Computed values

With PET-OMat, on slabs that it relaxed and DFT didn't, we obtain for Tl3PO4 (P6_3) a mean surface energy of the equilibrium shape, from slabs that a learned potential alone relaxed of 0.12 J/m², a share of the equilibrium shape on its main form of face, from slabs that a learned potential alone relaxed of 69 %, a flatness of the equilibrium shape, from slabs that a learned potential alone relaxed of 1, an elongation of the equilibrium shape, from slabs that a learned potential alone relaxed of 2.06 and a sphericity of the equilibrium shape, from slabs that a learned potential alone relaxed of 0.86.